Relaxed structures from a DFT study of gaseous SeH(NHtBu); name: (tert-butylamido)hydridoselenium

They can include metastable forms and fragments. An ion may have rearranged or come apart. Learned potentials proposed many of the starting structures.

The neutral form of SeH(NHtBu) (4 C, 11 H, 1 N and 1 Se atoms, singlet), relaxed in ωB97X-D3(BJ):
17
pbc="F F F"
Se -2.149 0.3 -1.712
H -2.437 1.559 -0.987
C 1.675 -0.205 -0.166
C 0.15 -0.116 -0.032
C -0.224 1.019 0.93
C -0.406 -1.448 0.475
N -0.353 0.12 -1.404
H 2.139 -0.411 0.811
H 1.953 -1.008 -0.865
H 2.093 0.743 -0.544
H -1.315 1.083 1.062
H 0.139 1.989 0.552
H 0.223 0.853 1.923
H -0.131 -2.263 -0.212
H -0.002 -1.675 1.474
H -1.504 -1.415 0.548
H 0.149 0.875 -1.853

The cation of SeH(NHtBu) (4 C, 11 H, 1 N and 1 Se atoms, charge +1, doublet), relaxed in ωB97X-D3(BJ):
17
pbc="F F F"
Se 0.897 1.73 1.867
H 1.174 3.118 1.457
C -0.038 -1.018 1.155
C -0.064 -0.147 -0.096
C 0.917 -0.659 -1.161
C -1.484 -0.013 -0.662
N 0.379 1.229 0.258
H -0.369 -2.032 0.891
H 0.978 -1.11 1.572
H -0.726 -0.644 1.931
H 1.939 -0.729 -0.76
H 0.924 -0.005 -2.047
H 0.602 -1.661 -1.486
H -2.18 0.377 0.095
H -1.504 0.65 -1.542
H -1.837 -1.004 -0.983
H 0.392 1.918 -0.489

The anion of SeH(NHtBu) (4 C, 11 H, 1 N and 1 Se atoms, charge -1, doublet), relaxed in ωB97X-D3(BJ):
17
pbc="F F F"
Se 2.8 2.234 0.868
H 3.4 2.044 -0.461
C 0.713 -0.671 -0.844
C -0.492 -0.045 -0.115
C -0.294 -0.185 1.408
C -1.797 -0.723 -0.552
N -0.562 1.366 -0.452
H 1.645 -0.188 -0.508
H 0.615 -0.539 -1.934
H 0.768 -1.753 -0.629
H 0.656 0.289 1.704
H -0.271 -1.251 1.693
H -1.121 0.303 1.95
H -1.789 -1.801 -0.315
H -1.944 -0.603 -1.638
H -2.658 -0.258 -0.042
H 0.333 1.782 -0.133
